{"compound": "Co4AgAl5", "space_group": "P4/mmm", "method": "DFT (PBEsol)", "lowest Γ-point phonon frequency excluding acoustic modes (imaginary reported as negative) [1/cm]": 66.23}
{"compound": "RuCoCu2Al4", "space_group": "P4mm", "method": "DFT (PBEsol)", "D(E) averaged from about 0.4 eV below to about 0.4 eV above EF [states/eV per atom]": 0.329, "spin polarisation of the electronic states near the Fermi level [%]": 1.19, "highest spin magnetic moment among all atomic sites [μ_B]": 0.310}
{"compound": "CoAsO4 (110)", "space_group": "Imma", "system": "t_film = 6.0 Å", "method": "HSE12", "theoretical E_gap [eV]": 4.19}
{"compound": "Nb6Mo5Mn (001)", "space_group": "Immm", "system": "t_film = 20.2 Å", "method": "hybrid DFT (HSE06)", "theoretical E_gap [eV]": 0.00}